Calculated properties

r2SCAN+rVV10 gives a neutral magnesium-site vacancy (site 1 of 2) in Mg3HfTi2N6 (C2/m) (48-atom cell, from the pure elements) (remark: doubtful: it includes the strain energy of another functional's geometry) a defect formation energy of 5.8 eV.

HSE06 gives a neutral nickel-site vacancy (next to 3 Ge and 3 Ni) in Sr2Ni4GeSi (P-3m1) (32-atom cell, from the pure elements) (remark: doubtful: it includes the strain energy of another functional's geometry) a defect formation energy of 0.6 eV.

r²SCAN predicts that a neutral zirconium-on-palladium antisite defect in Zr2Nb2Pd (I4/mmm) (25-atom cell, from the pure elements) has a defect formation energy of 2.6 eV.

TM predicts that a neutral gallium-site vacancy (site 3 of 5) in Ga5AlN4As2 (Cm) (36-atom cell, from the pure elements) (remark: doubtful: it includes the strain energy of another functional's geometry) has a defect formation energy of 2.7 eV.

OFR2 predicts that a neutral lanthanum-site vacancy in LaScGa2 (P4/mmm) (32-atom cell, from the pure elements) (remark: doubtful: it includes the strain energy of another functional's geometry) has a defect formation energy of 1.7 eV.

PBEsol predicts that a neutral strontium-site vacancy (next to 6 Pt) in Sr4Pt3Ga (Pmm2) (32-atom cell, from the pure elements) has a defect formation energy of 3.3 eV.

HSE06 gives a neutral arsenic-on-tin antisite defect (8-fold site) in Sn3As2Se6 (P-3) (33-atom cell, from the pure elements) (remark: doubtful: it includes the strain energy of another functional's geometry) a defect formation energy of 2.2 eV.

PBEsol predicts that a neutral magnesium-site vacancy in MgPt2Ga (P63/mmc) (32-atom cell, from the pure elements) (remark: doubtful) has a defect formation energy of 3.2 eV.

r²SCAN predicts that a neutral Bi interstitial in CuHf2Bi3 (P-4m2) (24-atom cell, from the pure elements) has a defect formation energy of 0.8 eV.

HSE06 gives a neutral gallium-site vacancy in Ca2GaBi4 (I4/mmm) (28-atom cell, from the pure elements) (remark: doubtful: it includes the strain energy of another functional's geometry) a defect formation energy of 0.1 eV.

r2SCAN+D3(BJ)-ATM predicts that a neutral copper-site vacancy (next to 6 Al and 6 Cu) in Ag2Cu3Al2 (R3m) (28-atom cell, from the pure elements) has a defect formation energy of 1.0 eV.

r²SCAN gives a neutral Sr vacancy (site 2 of 2) in Sr3VN3 (Cmcm) (28-atom cell, from the pure elements) a defect formation energy of 3.4 eV.

r²SCAN predicts that a neutral palladium-on-indium antisite defect in Sc4RhPd2In (R-3m) (32-atom cell, from the pure elements) has a defect formation energy of -0.7 eV.

r2SCAN+SOC gives a neutral zirconium-site vacancy (13-fold site) in MgZr2Pt (P4mm) (32-atom cell, from the pure elements) (remark: doubtful: it includes the strain energy of another functional's geometry) a defect formation energy of 3.6 eV.

r2SCAN+rVV10 predicts that a neutral molybdenum-on-tantalum antisite defect (site 1 of 2) in ZrTa2MoS8 (Pmm2) (24-atom cell, from the pure elements) (remark: doubtful) has a defect formation energy of 1.0 eV.

r²SCAN predicts that a neutral tantalum-site vacancy in TaAgS2 (P63/mmc) (32-atom cell, from the pure elements) has a defect formation energy of 4.6 eV.

r2SCAN+D3(BJ) predicts that a neutral indium-site vacancy in In3GaAl2N6 (R3) (24-atom cell, from the pure elements) has a defect formation energy of 6.3 eV.

r²SCAN predicts that a neutral native nitrogen interstitial in BaLaNO (Pmc21) (32-atom cell, from the pure elements) (remark: doubtful: it relaxed to a cell whose proportions differ from the given one's by over 8%) has a defect formation energy of 0.2 eV.

PBEsol predicts that a neutral O vacancy (site 1 of 4) in MnVP2O8F2 (P-1) (28-atom cell, from the pure elements) has a defect formation energy of 3.1 eV.

HSE06 predicts that a neutral native oxygen interstitial in SiO2 (Cmc21) (24-atom cell, O-rich) has a defect formation energy of 2.0 eV.

PBEsol gives a neutral In-on-Sb antisite (site 4 of 5) in In5AlAsSb5 (Cm) (36-atom cell, from the pure elements) (remark: doubtful) a defect formation energy of 1.5 eV.

rVV10 gives a neutral tellurium-site vacancy (site 1 of 2) in Hf3SSe3Te2 (P3m1) (36-atom cell, from the pure elements) a defect formation energy of 2.9 eV.

PBEsol predicts that a neutral indium-site vacancy in ordered In0.5Al0.5O (R-3m) (28-atom cell, from the pure elements) has a defect formation energy of 2.6 eV.

rVV10 gives a neutral sulfur-site vacancy (site 2 of 4) in ZrWMo2S8 (P-6m2) (36-atom cell, from the pure elements) a defect formation energy of 3.6 eV.